Calculated properties

| Compound | Symmetry | System | Functional | Remark | Result |
|---|---|---|---|---|---|
| V_O + N near the interface of a-Al2O3 on a-InGaZnO4 | - | 1.5 Å into the amorphous InGaZnO4 from interface 1 | r²SCAN | one site in one model; a nearby site is lower; a lower state of another sort isn't counted; a lower structure may be missing; the passivant doesn't stay bonded at the defect; includes a wider rearrangement of the stack; its depth differs with its charge; not checked against measurements | binding energy Eb referenced to an isolated N atom, positive for a bound state, for the Fermi level at the valence band maximum of amorphous InGaZnO4 5.21 eV |
| HfSiO4 | I41/amd | Ti on Hf's site next to a vacancy of Hf, in its lowest form at each charge | HSE | not checked against measurements | min eig(Pij), elastic dipole tensor, q = -2, EF − E_VBM = 0 (positive for expansion) -5.8 eV; second-largest principal value of the elastic dipole tensor Pij at q = -2 with the Fermi level at the valence band edge (positive sign for expansion) 5.5 eV; largest eigenvalue of the defect force-dipole tensor at charge -2, with the Fermi level at the valence band edge (positive when the defect expands the lattice) 8.7 eV |
| the reaction CF2O* → CF2* + O* on Rh(100) | - | - | harmonic transition-state theory on RPBE//rev-vdW-DF2 | the reactant is unbound in this method, so this means little | log10 k_fwd (s⁻¹) at 200 °C 4.2; log10 k_fwd (s⁻¹) at 300 °C 5.7; log10 k_fwd (s⁻¹) at 400 °C 6.9 |
| a free-standing (-111) film of 6 cation layers cut from monoclinic (P21/c) HfO2 | - | with 2 H2O taken up on each face, doped with 2 Gd for Hf and 1 O vacancy per 44 Å² cell, dopants in the middle layers | r2SCAN+rVV10 | not checked against measurements | average ECN of Gd 6.45; average nearest-neighbor bond length of Gd 2.284 angstrom; mean Bader charge qB of gadolinium 2.11 e; shortest interatomic distance d(Gd–Gd) 3.57 angstrom; minimum distance r_min from Gd to the O vacancy site 1.88 angstrom; average bond vector change in regions remote from the dopants 0.05 angstrom |
| In-As cleavage by aqueous acetic acid in an In(OH)2(H2O)-AsH2 cluster representing InAs | - | 3 further explicit waters, etchant at 1 mol/L, a path on which the metal first binds the new group | r2SCAN-D4/SMD//B3LYP-D4 | this method missed its lab check; the metal has fewer neighbors than in many solids, so may react far more easily than its film; the metal may hold too few waters; ωB97M-V's barriers on metals are below measured ones | log10 k (Eyring, per bond, k in s⁻¹, 25 °C, 1 M etchant) -3.5 |
| hafnium zirconate | No. 7 | Sr-C pair (Sr_Hf–C_O), an ordered alloy, in its lowest form at each charge | r²SCAN | the supercell may bias an open shell's anisotropy; not checked against measurements | min eig(Pij), elastic dipole tensor, q = -1, EF − E_VBM = 0 (positive for expansion) 16.2 eV; second-largest principal value of the elastic dipole tensor Pij at q = -1 with the Fermi level at the valence band edge (positive sign for expansion) 23.2 eV; largest eigenvalue of the defect force-dipole tensor at charge -1, with the Fermi level at the valence band edge (positive when the defect expands the lattice) 28.8 eV |
| Se-doped AlAs (F-43m, 6.8×10²⁰ cm⁻³, 3.12% of As sites substituted) | - | periodic array of neutral dopants, at the undoped r2SCAN lattice, no spin-orbit coupling | r²SCAN | the same calculation in HSE06 missed its lab check | Fermi level with the valence band maximum set to zero 2.139 eV; electron conductivity effective mass 0.411 mₑ; ħω_p 1.51 eV |
| SiCl2 on Si-terminated Mo3Si(110) with 11.8 O atoms per nm² preadsorbed | - | 1.35 nm² cell | rev-vdW-DF2 | this method missed its lab check on clean surfaces; the surface itself rearranges; the layer rearranges into a higher form than its reference, and a lower one may exist; the layer has a lower arrangement that the search missed | E_ads (negative if bound) -1.81 eV; E_ads − E_ads(clean surface), positive if weaker 0.57 eV |
| InAlP2 (space group P-4m2) with 12.5% of the In atoms replaced by C (1.4×10²¹ cm⁻³) | - | ordered alloy, periodic array of neutral dopants, at the undoped r2SCAN lattice, site symmetry m, no spin-orbit coupling | TASK on r2SCAN geometries | not checked against measurements; another form is close in energy, and other methods may prefer it; the valence band edge is ill-defined | calculated average energy above EV of the second-lowest majority-spin defect band in the gap 2.28 eV; calculated E_min − E_VBM of the second-lowest majority-spin impurity band in the gap 1.90 eV; calculated upper band edge of the second-lowest majority-spin defect band in the gap, relative to the valence band top 2.49 eV; occupation of the second-lowest majority-spin in-gap impurity band 0.0 %; percentage of the second-lowest majority-spin gap impurity band residing on the C atom 15 %; site-projected weight on the neighbors of C (second in-gap impurity band from the bottom, majority spin) 34 % |
| PtAl2 | Fm-3m | free-standing 2.92 nm thick (110) film, 14 atomic layers | RPBE on rescaled r2SCAN geometries | this method missed its lab check on elements' work functions | Φ 4.41 eV |
| zirconium trialuminide | No. 139 | unsupported (110) film with a thickness of 1.27 nm, made, D023 structure, 9 atomic layers, both faces Al-terminated | PBEsol on rescaled r2SCAN geometries | - | DOS at EF 0.290 states/(eV atom) |
| amorphous gallium zinc oxide with an atomic Ga:Zn ratio of 1:1 | - | O atom (of a hydroxyl; neighbours Ga at 1.89 Å (which has 4 O), Zn at 2.01 Å (4 O), Zn at 2.25 Å (4 O); H at 1.011 Å; 1.01 Å from the defect) at interstitial H (charge +1; as a hydroxyl; nearest metals Ga at 2.3 Å, Zn at 2.4 Å, Zn at 2.5 Å, Ga at 2.7 Å and Ga at 2.8 Å), 1 eV broadening, energy scale calibrated to ZnO's measured peak | r2SCAN with a full core hole | such values missed their lab check; a learned potential made the glass | O K-edge absorption onset at a cross section of 0.25 Mb 534.06 eV; normalized first moment of the O K-edge XAS spectrum over 528–548 eV 539.53 eV; energy of the sole O K-edge XANES peak 539.5 eV |